First-principles data

TiNbAl (space group P6_3/mmc) was studied in DFT-r2SCAN, where its lowest optical phonon at the zone centre (negative if imaginary) equals 119.3 cm⁻¹.

Within DFT-HSE06, Al3P2As (space group I-4m2) is found to have a calculated smallest direct gap of 2.623 eV.

Na3LiSe2 (space group P-4m2) was studied in DFT-HSE06, where its calculated smallest direct gap equals 3.212 eV.

Within PBEsol+DMFT, K2TlVSe4 (space group I-42m) is found to have a largest lasting moment of a d shell in the paramagnet of 0.012 μB and a largest instantaneous moment of a d shell of 1.738 μB.

ZnCdGeSe4 (space group I-4) was studied in DFT-PBEsol, where its mean electronic relative permittivity equals 7.636 and its long-wavelength refractive index (mean over directions) equals 2.763.

Within DFT-r2SCAN, wurtzite cadmium selenide (+3.38% shear, axes [1-100] and [0001]) is found to have a calculated smallest direct gap of 1.060 eV. Experiment gives unstrained CdSe (P63mc) a band gap of 1.7 eV (bulk).

TiClI3 (space group P6_3mc) (pressurized to 1.5 GPa) was studied in HSE06+D3, where its calculated smallest direct gap equals 2.621 eV.

Within DFT-PBEsol, In2HgTe2 (space group P2_1/m) is found to have a bulk modulus of 36 GPa.

Within DFT-r2SCAN, W5Mo4 (space group I4/mmm) (pressurized to 10 GPa) is found to have a density of states within about 0.2 eV of the Fermi level of 0.451 states/eV per atom.

Within DFT-r2SCAN, molybdenum diphosphide (space group C2/m) (+1.5% biaxial strain parallel to (001)) is found to have a density of states within about 0.2 eV of the Fermi level of 0.263 states/eV per atom, an energy relative to the unstrained cell of 7.017 meV/atom and a mean in-plane stress, positive in tension of 4.863 GPa.

CdAg2SnS4 (space group I-4) was studied in WC, where its hole mass (harmonic mean over directions) equals 0.254 m_e.

Within optB88-vdW, C15 LaIr2 is found to have a density of states within about 0.2 eV of the Fermi level of 0.567 states/eV per atom.

Ta2CoAl3 (space group R-3m) was studied in DFT-PBEsol, where its density of states within about 0.2 eV of the Fermi level equals 0.784 states/eV per atom, its shear modulus (Hill average) equals 118.7 GPa, its Young's modulus (Hill average) equals 293.3 GPa, its elastic constant C11 equals 331.9 GPa, its elastic constant C12 equals 94.99 GPa and its elastic constant C13 equals 114.4 GPa.

Within GAM, CsKS (space group P42/mmc) (on the lattice of CsRbS) (remark: without LO-TO splitting) is found to have a top optical phonon of 157 cm⁻¹.

AuYTe2 (space group R3m) was studied in vdW-DF-C09, where its volume equals 32.1 Å³ per atom.

Y3SeS2F3 (space group R32) was studied in DFT-r2SCAN, where its static permittivity equals 17.8.